Computed values

monoclinic CaMg3Ti4O12 (Pm, No. 6) by rSCAN (remark: doubtful: it includes the strain energy of another functional's geometry) -> enthalpy of formation -3.28 eV per atom
cubic KRbCd2F6 (Fm-3m, No. 225) by r2SCAN+D3(BJ) -> enthalpy of formation -2.70 eV per atom